DFT results

NaTaOCl4 (space group C2/m)
functional: optB88-vdW
ΔHf: -2.15 eV atom⁻¹

PtNiCu3 (space group Imm2), (1 1 0)-oriented surface, film 4.2 angstroms in thickness
functional: GGA-PBEsol
vacuum work function: 5.27 eV

MgRuO3 (space group P6322)
functional: N12
N(E) within ~0.4 eV of EF: 0.594 states/eV per atom
VRH shear modulus G: 67.76 GPa
polycrystalline Young's modulus (Hill): 174.2 GPa
elastic constant C11: 192.4 GPa
elastic constant C12: 89.99 GPa
elastic constant C13: 58.38 GPa

Ca2PbI6 (space group P-31m), neutral iodine self-interstitial (I_i), 27-atom cell, chemical potentials of the pure elements
functional: HSE06+D3(BJ)
remark: doubtful: it includes the strain energy of another functional's geometry
defect formation enthalpy ΔHf: 1.29 eV

Ba3In2As4 (space group C2/m)
functional: HSE
average volume per atom: 32.0 Å3/atom

Ir7Ga (space group Fm-3m), zinc substituting for gallium (ZnGa), substitution level 1/4
functional: GGA-PBEsol
substitutional energy: 0.39 eV

Sc2Se3 (space group R-3m), nanosheet, 2 monolayers
functional: rVV10
cleavage energy Ecl: 0.37 J/m^2

Ca6NiSb2 (space group P-62m), (10-10) surface, 14.2 Å film
functional: r²SCAN
N(E) within ~0.2 eV of EF: 0.514 states/eV per atom

EuAgSeF, (101) film, about 11 Å thick
functional: r²SCAN
magnetic moment: 1.75 μB per atom

Ag5Cu3 (space group C2/m), (1 0 0)-oriented surface, film 9.0 angstroms in thickness
functional: DFT-LDA
vacuum work function: 4.51 eV

ZrIn2Al (space group I4/mmm)
functional: r²SCAN
unit cell dimension a: 4.139 angstrom
lattice constant c: 9.634 angstrom
density: 6.998 g/cm³
average nearest-neighbor distance: 2.927 angstrom
minimum interatomic distance: 2.927 angstrom

AsP (space group P21/m), nanosheet, 4 monolayers
functional: r2SCAN+D3(BJ)
ionisation energy: 4.94 eV

α-GaTe, nickel substituting for gallium (NiGa) (site 1 of 3), substitution level 1/18
functional: r2SCAN+D3(BJ)
remark: doubtful: the moment doesn't fit the electron count, so bands are partly filled on this k-mesh
calculated widest DOS gap near the Fermi level EF: 0.527 eV
calculated E_LUMO − E_HOMO: 0.000 eV
experimental value: undoped GaTe (monoclinic, C2/m): band gap 1.7 eV

BaYP2O8 (space group P-3m1), nitrogen substituting for oxygen (NO) (1-fold site), substitution level 1/24
functional: r²SCAN
substitutional energy: 4.83 eV

Na2SrO2 (space group P-3m1), (11-20)-oriented surface, film 11.2 angstroms in thickness
functional: rev-vdW-DF2
electron affinity χ: 2.11 eV

A15 V3Sn, arsenic substituting for tin (As_Sn), substitution level 1/8
functional: r²SCAN
unit cell dimension a: 4.908 angstrom
average nearest-neighbor distance at the 12-coordinate dopant site: 2.653 angstrom
relative change in volume per atom: -1.630 %